Relaxed structures from a DFT study of the Ga vacancy at the P core of the Lomer edge dislocation in GaP (F-43m)

They can include metastable forms and reference structures, such as a clean host or a free molecule. Learned potentials proposed many of the starting structures, and made any amorphous part.

The defect in the dipole's cell (Ga279P280, charge -1), relaxed in r2SCAN:
559
Lattice="19.1433 -19.3605 -1.9294 19.1434 19.3605 1.9258 0 0 15.4207" pbc="T T T"
Ga 19.067 -17.296 -0.002
P 17.229 -15.877 -0.003
P 21.116 -15.926 -0.003
Ga 19.628 -11.782 -0.002
Ga 23.475 -11.815 -0.002
Ga 15.875 -11.681 -0.002
Ga 12.107 -11.531 -0.002
P 25.482 -10.473 -0.002
P 21.572 -10.401 -0.002
P 14.04 -10.279 -0.002
P 17.792 -10.346 -0.002
P 10.204 -10.226 -0.001
Ga 8.293 -6.398 -0.001
Ga 12.12 -6.4 -0.001
Ga 15.866 -6.312 -0.001
Ga 19.596 -6.223 -0.001
Ga 23.456 -6.218 -0.001
Ga 27.384 -6.142 -0.004
Ga 31.318 -6.14 -0.003
P 10.207 -5.147 -0.001
P 6.457 -5.008 0
P 13.958 -5.013 -0.001
P 17.659 -4.845 -0.001
P 21.477 -4.832 -0.001
P 25.363 -4.786 0
P 33.338 -4.78 -0.002
P 29.353 -4.676 -0.002
Ga 8.999 -1.175 0
Ga 11.425 -1.176 0
Ga 5.311 -0.78 0.001
Ga 15.116 -0.782 0.001
Ga 1.443 -0.705 0.003
Ga 18.987 -0.705 0.006
Ga 35.832 -0.664 0.002
Ga 22.894 -0.649 0.013
Ga 26.894 -0.57 -0.037
Ga 31.867 -0.563 -0.007
P 18.752 -18.648 1.927
Ga 21.358 -14.558 1.922
Ga 17.524 -14.518 1.92
P 19.498 -13.153 1.922
P 23.38 -13.213 1.923
P 15.771 -13.013 1.917
Ga 14.048 -8.978 1.923
Ga 17.809 -9.002 1.924
Ga 21.588 -9.008 1.924
Ga 25.481 -9.039 1.924
Ga 10.204 -8.944 1.929
P 8.27 -7.685 1.928
P 12.14 -7.688 1.927
P 15.931 -7.633 1.925
P 19.681 -7.598 1.925
P 23.525 -7.628 1.924
P 27.417 -7.583 1.924
Ga 10.209 -3.869 1.927
Ga 6.576 -3.7 1.927
Ga 13.845 -3.704 1.926
Ga 17.479 -3.482 1.926
Ga 21.313 -3.449 1.925
Ga 25.267 -3.372 1.925
Ga 33.453 -3.372 1.925
Ga 29.334 -3.23 1.925
P 8.454 -2.415 1.927
P 11.968 -2.418 1.927
P 4.91 -2.12 1.927
P 15.512 -2.124 1.926
P 19.306 -2.069 1.926
P 23.18 -2.037 1.925
P 35.537 -2.037 1.924
P 27.183 -1.93 1.925
P 31.528 -1.93 1.925
Ga 7.842 1.837 1.927
Ga 12.599 1.835 1.926
Ga 3.837 2.018 1.927
Ga 16.626 2.017 1.926
Ga 20.601 2.069 1.926
Ga 24.637 2.108 1.926
Ga 34.33 2.135 1.924
Ga 30.643 2.517 1.924
P 10.216 2.979 1.927
P 5.96 3.327 1.927
P 14.485 3.324 1.926
P 18.504 3.429 1.926
P 22.485 3.481 1.926
P 26.351 3.842 1.925
P 32.66 3.752 1.924
P 28.671 3.919 1.924
Ga 8.264 7.404 1.927
Ga 12.155 7.403 1.926
Ga 16.085 7.544 1.926
Ga 19.927 7.58 1.926
Ga 23.67 7.695 1.925
Ga 27.408 7.89 1.925
P 10.209 8.864 1.927
P 14.079 8.888 1.927
P 17.984 8.962 1.926
P 21.753 9.026 1.925
P 25.477 9.131 1.925
Ga 16.102 13.147 1.927
Ga 19.962 13.142 1.926
Ga 23.684 13.066 1.925
P 18.082 14.532 1.926
P 21.894 14.53 1.926
Ga 19.628 -11.782 3.849
Ga 15.872 -11.684 3.844
Ga 12.089 -11.555 3.821
P 21.572 -10.402 3.85
P 14.028 -10.294 3.836
P 17.79 -10.348 3.848
P 25.363 -4.786 3.85
Ga 18.987 -0.707 3.846
Ga 22.895 -0.65 3.838
Ga 35.833 -0.664 3.846
P 28.167 1.349 3.801
Ga 18.213 4.798 3.845
Ga 22.048 4.835 3.837
Ga 25.741 5.111 3.837
Ga 32.968 5.069 3.833
Ga 29.216 5.278 3.777
P 20.069 6.205 3.846
P 23.776 6.359 3.841
P 31.172 6.499 3.814
Ga 19.139 -17.301 3.853
P 17.332 -15.874 3.852
P 21.159 -15.923 3.852
Ga 23.476 -11.815 3.85
P 25.482 -10.473 3.851
P 10.209 -10.222 3.864
Ga 8.294 -6.398 3.857
Ga 12.122 -6.4 3.854
Ga 15.867 -6.313 3.852
Ga 19.596 -6.224 3.852
Ga 23.457 -6.218 3.85
Ga 27.384 -6.142 3.853
Ga 31.318 -6.141 3.852
P 10.208 -5.147 3.855
P 6.457 -5.008 3.855
P 13.959 -5.013 3.853
P 17.659 -4.845 3.852
P 21.477 -4.833 3.851
P 33.338 -4.78 3.851
P 29.353 -4.676 3.852
Ga 9 -1.175 3.853
Ga 11.425 -1.176 3.853
Ga 5.311 -0.78 3.853
Ga 15.117 -0.781 3.851
Ga 1.442 -0.705 3.852
Ga 26.894 -0.57 3.887
Ga 31.868 -0.563 3.855
P 7.418 0.52 3.854
P 13.009 0.517 3.855
P 3.498 0.669 3.855
P 16.932 0.666 3.854
P 20.828 0.709 3.857
P 24.756 0.765 3.875
P 33.996 0.775 3.855
P 30.364 1.258 3.888
Ga 10.212 4.444 3.852
Ga 6.133 4.71 3.853
Ga 14.292 4.708 3.85
P 8.241 5.957 3.853
P 12.183 5.955 3.852
P 16.188 6.145 3.851
P 27.418 6.663 3.889
Ga 10.208 10.311 3.853
Ga 14.078 10.323 3.853
Ga 17.968 10.356 3.853
Ga 21.742 10.367 3.853
Ga 25.488 10.413 3.858
P 16.031 11.738 3.853
P 12.143 11.779 3.853
P 19.871 11.77 3.853
P 23.608 11.753 3.854
Ga 18.256 15.91 3.853
Ga 22.082 15.888 3.853
P 20.258 17.3 3.853
P 18.768 -18.648 5.781
Ga 21.377 -14.556 5.779
Ga 17.558 -14.513 5.779
P 23.391 -13.209 5.779
P 19.521 -13.146 5.78
P 15.813 -12.999 5.779
Ga 14.044 -8.989 5.767
Ga 17.809 -9.005 5.777
Ga 21.587 -9.009 5.777
Ga 25.479 -9.04 5.779
Ga 10.212 -8.941 5.791
P 8.272 -7.687 5.784
P 12.145 -7.686 5.784
P 15.927 -7.64 5.774
P 19.68 -7.599 5.778
P 23.524 -7.629 5.777
P 27.416 -7.585 5.779
Ga 10.211 -3.868 5.781
Ga 6.575 -3.699 5.781
Ga 13.846 -3.702 5.779
Ga 17.478 -3.483 5.779
Ga 21.31 -3.448 5.775
Ga 25.243 -3.393 5.784
Ga 33.46 -3.378 5.779
Ga 29.347 -3.25 5.788
P 8.454 -2.415 5.781
P 11.968 -2.417 5.78
P 4.91 -2.118 5.782
P 15.512 -2.121 5.779
P 19.303 -2.065 5.776
P 23.175 -2.03 5.771
P 27.173 -1.972 5.794
P 35.538 -2.034 5.776
P 31.531 -1.94 5.78
Ga 7.851 1.836 5.782
Ga 12.572 1.834 5.781
Ga 3.866 2.016 5.782
Ga 16.556 2.014 5.781
Ga 20.422 2.057 5.782
Ga 24.216 2.124 5.776
Ga 34.488 2.113 5.777
Ga 27.694 2.494 5.764
Ga 30.959 2.569 5.761
P 10.21 2.98 5.78
P 5.975 3.329 5.781
P 14.445 3.327 5.78
P 18.402 3.436 5.78
P 22.223 3.489 5.779
P 25.79 3.779 5.772
P 32.907 3.764 5.775
P 29.301 4.106 5.766
Ga 8.264 7.403 5.78
Ga 12.155 7.402 5.779
Ga 16.085 7.544 5.777
Ga 19.929 7.578 5.774
Ga 23.677 7.685 5.774
Ga 27.415 7.904 5.82
P 10.209 8.864 5.78
P 14.078 8.888 5.779
P 17.984 8.961 5.777
P 21.758 9.021 5.775
P 25.476 9.13 5.791
Ga 16.102 13.147 5.78
Ga 19.962 13.142 5.78
Ga 23.683 13.067 5.782
P 18.082 14.532 5.78
P 21.893 14.531 5.781
Ga 19.149 -17.302 7.708
P 17.344 -15.871 7.708
P 21.166 -15.921 7.708
Ga 19.638 -11.778 7.708
Ga 23.48 -11.814 7.708
Ga 15.889 -11.676 7.709
Ga 12.128 -11.515 7.709
P 25.484 -10.473 7.707
P 21.579 -10.399 7.707
P 14.059 -10.266 7.709
P 17.804 -10.341 7.709
P 10.204 -10.241 7.709
Ga 8.295 -6.395 7.709
Ga 12.128 -6.395 7.708
Ga 15.862 -6.323 7.707
Ga 19.593 -6.226 7.706
Ga 23.448 -6.227 7.708
Ga 27.379 -6.15 7.709
Ga 31.322 -6.149 7.709
P 10.211 -5.146 7.709
P 6.457 -5.007 7.708
P 13.963 -5.009 7.708
P 17.654 -4.85 7.706
P 21.474 -4.832 7.704
P 25.354 -4.798 7.709
P 33.341 -4.784 7.706
P 29.353 -4.688 7.711
Ga 8.998 -1.177 7.709
Ga 11.422 -1.179 7.709
Ga 5.315 -0.781 7.709
Ga 15.104 -0.785 7.708
Ga 1.452 -0.709 7.709
Ga 18.964 -0.717 7.707
Ga 22.857 -0.674 7.705
Ga 35.849 -0.672 7.706
Ga 26.808 -0.601 7.708
Ga 31.892 -0.581 7.707
P 7.42 0.52 7.709
P 13 0.519 7.709
P 3.506 0.67 7.71
P 16.912 0.666 7.708
P 20.79 0.707 7.709
P 24.68 0.781 7.707
P 34.024 0.779 7.708
P 28.22 1.281 7.729
P 30.457 1.293 7.707
Ga 10.209 4.445 7.708
Ga 6.141 4.711 7.709
Ga 14.277 4.71 7.708
Ga 18.181 4.803 7.707
Ga 21.993 4.849 7.706
Ga 25.665 5.09 7.699
Ga 33.018 5.085 7.701
Ga 29.333 5.348 7.693
P 8.243 5.959 7.708
P 12.174 5.958 7.708
P 16.167 6.151 7.708
P 20.032 6.219 7.708
P 23.732 6.371 7.708
P 27.416 6.582 7.714
P 31.26 6.564 7.703
Ga 10.208 10.309 7.708
Ga 14.079 10.321 7.707
Ga 17.967 10.355 7.706
Ga 21.742 10.364 7.705
Ga 25.484 10.416 7.717
P 16.031 11.737 7.707
P 12.143 11.777 7.708
P 19.871 11.768 7.706
P 23.605 11.755 7.711
Ga 18.257 15.911 7.707
Ga 22.081 15.891 7.707
P 20.257 17.303 7.706
P 18.768 -18.648 9.636
Ga 21.377 -14.556 9.636
Ga 17.558 -14.512 9.638
P 23.391 -13.209 9.636
P 19.521 -13.145 9.636
P 15.812 -12.999 9.638
Ga 14.045 -8.987 9.65
Ga 17.809 -9.002 9.64
Ga 21.585 -9.011 9.637
Ga 25.478 -9.043 9.636
Ga 10.213 -8.94 9.627
P 8.272 -7.686 9.634
P 12.145 -7.685 9.634
P 15.928 -7.637 9.643
P 19.681 -7.596 9.638
P 23.521 -7.633 9.636
P 27.415 -7.589 9.636
Ga 10.209 -3.868 9.636
Ga 6.575 -3.7 9.636
Ga 13.844 -3.704 9.638
Ga 17.471 -3.488 9.635
Ga 21.297 -3.458 9.635
Ga 25.23 -3.396 9.635
Ga 33.464 -3.382 9.635
Ga 29.346 -3.25 9.635
P 8.453 -2.416 9.636
P 11.967 -2.418 9.637
P 4.911 -2.118 9.637
P 15.507 -2.123 9.636
P 19.293 -2.072 9.635
P 23.158 -2.041 9.635
P 27.155 -1.958 9.635
P 35.543 -2.038 9.634
P 31.535 -1.941 9.635
Ga 7.853 1.836 9.637
Ga 12.566 1.834 9.637
Ga 3.871 2.015 9.638
Ga 16.546 2.013 9.636
Ga 20.408 2.056 9.636
Ga 24.194 2.113 9.636
Ga 34.504 2.114 9.634
Ga 27.693 2.559 9.635
Ga 30.984 2.568 9.635
P 10.209 2.98 9.637
P 5.979 3.329 9.637
P 14.438 3.328 9.637
P 18.391 3.438 9.636
P 22.209 3.49 9.636
P 25.763 3.778 9.636
P 32.925 3.77 9.634
P 29.335 4.117 9.635
Ga 8.265 7.403 9.637
Ga 12.152 7.403 9.637
Ga 16.077 7.547 9.636
Ga 19.914 7.586 9.636
Ga 23.657 7.694 9.636
Ga 27.411 7.861 9.636
P 10.208 8.864 9.636
P 14.074 8.889 9.636
P 17.974 8.967 9.636
P 21.745 9.029 9.636
P 25.481 9.114 9.636
Ga 16.105 13.143 9.636
Ga 19.963 13.139 9.635
Ga 23.679 13.072 9.635
P 18.083 14.531 9.635
P 21.89 14.535 9.635
P 28.221 1.281 11.541
Ga 19.139 -17.301 11.564
P 17.332 -15.874 11.564
P 21.159 -15.923 11.564
Ga 19.627 -11.782 11.568
Ga 23.475 -11.816 11.565
Ga 15.872 -11.683 11.572
Ga 12.089 -11.555 11.596
P 25.481 -10.474 11.565
P 21.571 -10.402 11.566
P 14.028 -10.293 11.581
P 17.791 -10.347 11.568
P 10.21 -10.221 11.554
Ga 8.294 -6.398 11.562
Ga 12.121 -6.399 11.564
Ga 15.867 -6.311 11.567
Ga 19.594 -6.223 11.567
Ga 23.449 -6.225 11.563
Ga 27.379 -6.149 11.562
Ga 31.322 -6.148 11.561
P 10.208 -5.146 11.564
P 6.457 -5.008 11.564
P 13.959 -5.011 11.566
P 17.658 -4.843 11.567
P 21.475 -4.83 11.568
P 25.354 -4.797 11.562
P 33.34 -4.782 11.564
P 29.353 -4.687 11.56
Ga 8.998 -1.178 11.565
Ga 11.422 -1.179 11.565
Ga 5.315 -0.782 11.566
Ga 15.104 -0.785 11.565
Ga 1.452 -0.709 11.566
Ga 18.964 -0.717 11.564
Ga 22.857 -0.674 11.566
Ga 35.849 -0.672 11.563
Ga 26.808 -0.602 11.562
Ga 31.892 -0.581 11.562
P 7.42 0.52 11.565
P 12.999 0.518 11.564
P 3.506 0.67 11.566
P 16.912 0.666 11.564
P 20.79 0.707 11.563
P 24.68 0.781 11.565
P 34.024 0.779 11.561
P 30.458 1.294 11.563
Ga 10.209 4.444 11.566
Ga 6.14 4.711 11.565
Ga 14.277 4.71 11.565
Ga 18.181 4.804 11.565
Ga 21.993 4.849 11.567
Ga 25.665 5.09 11.572
Ga 33.018 5.085 11.568
Ga 29.333 5.348 11.577
P 8.243 5.959 11.565
P 12.174 5.958 11.565
P 16.167 6.151 11.565
P 20.032 6.219 11.565
P 23.732 6.371 11.563
P 27.416 6.581 11.557
P 31.26 6.565 11.566
Ga 10.208 10.307 11.566
Ga 14.08 10.318 11.566
Ga 17.968 10.355 11.567
Ga 21.742 10.365 11.567
Ga 25.484 10.417 11.554
P 16.031 11.737 11.566
P 12.145 11.772 11.565
P 19.871 11.77 11.566
P 23.605 11.756 11.56
Ga 18.261 15.907 11.564
Ga 22.083 15.889 11.564
P 20.26 17.301 11.564
P 18.752 -18.649 13.49
Ga 21.358 -14.558 13.494
Ga 17.524 -14.518 13.497
P 19.497 -13.152 13.494
P 23.38 -13.213 13.492
P 15.771 -13.013 13.499
Ga 14.048 -8.978 13.495
Ga 17.808 -9.002 13.493
Ga 21.587 -9.009 13.493
Ga 25.479 -9.04 13.491
Ga 10.204 -8.944 13.49
P 8.27 -7.684 13.491
P 12.14 -7.688 13.491
P 15.93 -7.633 13.493
P 19.68 -7.598 13.493
P 23.524 -7.628 13.493
P 27.416 -7.585 13.491
Ga 10.209 -3.868 13.493
Ga 6.575 -3.7 13.493
Ga 13.844 -3.703 13.494
Ga 17.478 -3.48 13.495
Ga 21.31 -3.446 13.497
Ga 25.242 -3.392 13.487
Ga 33.459 -3.377 13.491
Ga 29.346 -3.249 13.482
P 8.453 -2.415 13.493
P 11.967 -2.417 13.493
P 4.911 -2.118 13.493
P 15.51 -2.121 13.493
P 19.304 -2.063 13.496
P 23.175 -2.029 13.501
P 27.173 -1.972 13.477
P 35.538 -2.033 13.493
P 31.53 -1.939 13.489
Ga 7.851 1.836 13.493
Ga 12.572 1.834 13.492
Ga 3.866 2.016 13.493
Ga 16.556 2.014 13.492
Ga 20.422 2.057 13.49
Ga 24.216 2.124 13.496
Ga 34.488 2.113 13.491
Ga 27.694 2.494 13.505
Ga 30.96 2.569 13.51
P 10.21 2.98 13.493
P 5.975 3.328 13.493
P 14.445 3.327 13.493
P 18.402 3.436 13.493
P 22.223 3.489 13.494
P 25.79 3.779 13.499
P 32.907 3.764 13.494
P 29.301 4.106 13.504
Ga 8.264 7.403 13.494
Ga 12.155 7.402 13.495
Ga 16.085 7.543 13.496
Ga 19.93 7.578 13.498
Ga 23.677 7.686 13.497
Ga 27.415 7.905 13.451
P 10.209 8.862 13.494
P 14.079 8.886 13.495
P 17.984 8.961 13.496
P 21.758 9.021 13.496
P 25.476 9.131 13.48
Ga 16.104 13.145 13.493
Ga 19.962 13.142 13.493
Ga 23.683 13.067 13.49
P 18.082 14.533 13.493
P 21.893 14.532 13.492
P 7.417 0.52 15.42
P 13.008 0.517 15.418
P 3.498 0.669 15.42
P 16.931 0.666 15.418
P 20.828 0.71 15.416
P 24.756 0.765 15.397
P 33.996 0.775 15.414
P 30.363 1.257 15.381
Ga 10.212 4.444 15.422
Ga 6.133 4.71 15.422
Ga 14.292 4.708 15.423
Ga 18.213 4.798 15.428
Ga 22.048 4.834 15.436
Ga 25.741 5.112 15.434
Ga 32.969 5.069 15.435
P 8.241 5.957 15.421
P 12.183 5.955 15.422
P 16.188 6.145 15.423
P 20.07 6.205 15.426
P 23.776 6.359 15.43
P 27.418 6.664 15.382
Ga 10.208 10.31 15.42
Ga 14.079 10.322 15.421
Ga 17.968 10.356 15.421
Ga 21.742 10.368 15.419
Ga 25.488 10.413 15.414
P 16.031 11.738 15.421
P 12.143 11.777 15.421
P 19.871 11.77 15.419
P 23.608 11.754 15.417
Ga 18.257 15.912 15.421
Ga 22.082 15.889 15.42
P 20.258 17.302 15.421
P 28.167 1.35 15.468
Ga 29.216 5.279 15.493
P 31.173 6.499 15.454
